Calculated properties

formula, system, theory, remark, result
the reaction RhCl(CO)2* → Rh(CO)2* + Cl* on Rh(111) precovered with 9.9 O per nm², 1.01 nm² cell, rev-vdW-DF2, "the layer rearranges into a higher form than its reference, and a lower one may exist; the search may have missed a lower arrangement of the layer", Rh-Cl distance in the transition state (breaking bond) 2.77 Å; magnitude of the transition state's imaginary frequency (rigid slab) 38 cm-1; net Bader charge on the adsorbate in the transition state 0.23 e; zero-point correction to the forward barrier -0.03 eV
reaction between adsorbed RhCl(CO)2 and one hydrogen adatom giving surface-bound Rh(CO)2 and HCl on the Si-terminated (011) face of MnP-structured RhSi (axes chosen so that b < a < c), -, rev-vdW-DF2, -, Rh-Cl distance in the transition state (breaking bond) 3.30 Å; Cl-H distance in the transition state (forming bond) 1.51 Å; magnitude of the transition state's imaginary frequency (rigid slab) 408 cm-1; net Bader charge on the adsorbate in the transition state -0.52 e; zero-point correction to the forward barrier -0.12 eV